According to LDA, a neutral gallium vacancy (site 1 of 4) in Ga4BAs5 in R3m, No. 160 (40-atom supercell, referenced to the pure elements) (remark: doubtful: it includes the strain energy of another functional's geometry) has an energy of formation of 2.76 eV.
According to HSE06, RhNb in Pmma, No. 51 has a density of states N(E) averaged over approximately EF ± 0.4 eV of 0.708 states/eV per atom.
According to MS-PBEl, Ta4Se7S in Cm, No. 8 has a density of states N(E) averaged over approximately EF ± 0.4 eV of 0.493 states/eV per atom.
According to HSE03, a sheet of Pb2HgO2Cl2 in C2/m (2 layers) has a calculated Eg (direct) of 3.308 eV.
At the PBEsol level, Y3Au4Si4 in Immm shows a density of states N(E) averaged over approximately EF ± 0.4 eV of 0.372 states/eV per atom, a GH of 60.75 GPa, a Hill-averaged Young's modulus of 156.2 GPa and a Voigt-Reuss-Hill Poisson ratio ν_VRH of 0.285.
At the PBEsol level, a neutral H interstitial in Pb8SSe3Te4 in R-3m (32-atom cell) shows a calculated widest gap in the density of states around EF of 0.210 eV and a calculated energy gap between occupied and unoccupied states of 0.000 eV.
At the MS-B86bl level, Al substituting for As (next to 6 Os and 3 Zr) in ZrOsAs in P31m (1 in 9) (remark: doubtful: it includes the strain energy of another functional's geometry) shows a substitution energy E_sub of -0.58 eV.
At the sX-LDA level, RuAsTe in P-1, No. 2 shows a calculated widest gap in the density of states around EF of 1.476 eV and a calculated energy gap between occupied and unoccupied states of 1.476 eV.
At the HSE12s level, Ti2TaSiC4 in P3m1, No. 156 shows a density of states N(E) averaged over approximately EF ± 0.4 eV of 0.184 states/eV per atom.
According to r2SCAN, boron on the zinc site (site 2 of 3) in Zn3S2Se in P2_1, No. 4 (1 out of 12) (remark: doubtful) has a total spin magnetic moment of the cell of 0.222 Bohr magnetons and a largest local magnetic moment (spin contribution) of 0.049 Bohr magnetons.
At the HSE06 level, zinc on the nickel site in AuNi4Sc in F-43m, No. 216 (with 3.12% zinc) shows a density of states N(E) averaged over approximately EF ± 0.4 eV of 0.502 states/eV per atom.
At the PBEsol level, a neutral hafnium-on-zinc antisite defect in Zn2Pt9Hf in P4/mmm, No. 123 (24-atom supercell) shows a density of states N(E) averaged over approximately EF ± 0.4 eV of 0.582 states/eV per atom.
At the PBEsol level, the InCuSTe (010) surface in Cc, No. 9 (8.2 Å thin film) shows a valence band maximum below the vacuum level of 5.00 eV.
According to PBEsol, GaAlIn2S4 in C2, No. 5 (remark: doubtful) has a mean nearest-neighbour (NN) distance of gallium for a coordination number of 4 of 2.313 angstrom.
At the GAM level, a sheet of GaAlSe3 in C2/m (1 layer) (remark: doubtful) shows a CBM effective mass of 0.25 m₀.
At the HSE06 level, the (100) surface of MgGaAs in C2 (11.1 Å film) shows an E_vac − E_CBM of 4.10 eV.